Compound & Symmetry & System & Theory & Result & expt. \\
\hline
orthorhombic CrSeBr & Pmmn & - & r2SCAN+rVV10 & energy of formation -0.9 eV/atom & - \\
trigonal Bi$_{2}$O$_{3}$ & P$\bar{3}$m1 & - & HSE06 & computed least direct gap 2.41 eV & Bi2O3 (β, tetragonal, P-421c): band gap = 2.58 eV \\
Mn3FeF10 & P-1 & - & PBE & largest atomic moment 3.84 μB; magnetisation 0.55 T; lead of parallel spins over the best other order -98 meV per magnetic atom & - \\
trigonal SrMnIrO$_{6}$ & P312 & - & r2SCAN+U & net moment 0.0 μB/atom & - \\
tetragonal ScTiRe & I4mm & - & r2SCAN & net moment 0.0 μB/atom & - \\
orthorhombic TaPt$_{2}$ & Cmcm & - & PBE & net moment 0.0 μB/atom & - \\
monoclinic CrGeO$_{3}$(OH) & Pm & - & r2SCAN+U, at 0 K, by one route & spontaneous polarisation 19.3 μC/cm² & - \\
B2 HoMg & - & - & PBE & energy of formation -0.1 eV/atom & - \\
orthorhombic V$_{2}$TcO$_{7}$ & Cmmm & - & r2SCAN+U & density 3.54 g/cm³; energy above competing phases -2 meV/atom & - \\
MgCoSe2 & P-4m2 & - & r2SCAN & density 4.22 g/cm³; energy above competing phases 28 meV/atom; cohesive energy 3.73 eV/atom & - \\
tetragonal Ca$_{2}$MgFeSn$_{2}$ & P4/nmm & transition: Néel & PBE linear response & Curie-Weiss temperature by linear response -383 K; magnon bandwidth by linear response 237 meV; magnon speed by linear response 77.3 km/s & - \\
tetragonal RbFeF$_{4}$ & I$\bar{4}$2m & - & r2SCAN+U & density 2.97 g/cm³; energy above competing phases 140 meV/atom & - \\
TlVF6 & R-3m & - & HSE06, on r2SCAN's cells & slope of the HSE06 band gap with pressure -337 meV per GPa; HSE06 gap's slope with the logarithm of the volume 7.27 eV & - \\
monoclinic Ag$_{2}$ZrF$_{8}$ & C2/m & - & r2SCAN & net moment 0.0 μB/atom & - \\
hexagonal NaNiAs & P6$_{3}$/mmc & - & r2SCAN & shear modulus 21 GPa; Young's modulus 55 GPa & - \\
trigonal Ta$_{2}$Nb$_{3}$C$_{3}$Te$_{4}$ & P3m1 & - & PBE & density 8.19 g/cm³; energy above competing phases 40 meV/atom; cohesive energy 6.37 eV/atom; states at Fermi level 0.23 per eV per atom & - \\
tetragonal Ir$_{2}$PdSi & I4/mcm & - & PBE & energy of formation -0.4 eV/atom & - \\
orthorhombic Y$_{2}$CdTe$_{4}$ & Imma & - & r2SCAN+rVV10 & computed band gap 0.6 eV & - \\
hexagonal Ti$_{2}$Co$_{3}$Ni$_{3}$ & P6$_{3}$/mmc & - & r2SCAN & net moment 0.4 μB/atom & - \\
orthorhombic PbBiO$_{2}$F & Pnma & - & r2SCAN+rVV10 & volume 18 Å³/atom & - \\
tetragonal NiSb$_{2}$O$_{6}$ & P4$_{2}$/mnm & - & r2SCAN+rVV10 & density 6.65 g/cm³; energy above competing phases -129 meV/atom; cohesive energy 4.65 eV/atom & - \\
monoclinic NiHfTa$_{2}$O$_{8}$ & P2 & - & PBE & density 8.55 g/cm³; energy above competing phases 38 meV/atom; cohesive energy 6.99 eV/atom & - \\
cubic Tl$_{3}$TaSe$_{4}$ & I$\bar{4}$3m & - & vdW-DF-cx & density 7.69 g/cm³; energy above competing phases -20 meV/atom & - \\
orthorhombic Cs$_{2}$CaFeZr$_{2}$F$_{14}$ & Amm2 & - & r2SCAN+U & energy of formation -3.7 eV/atom & - \\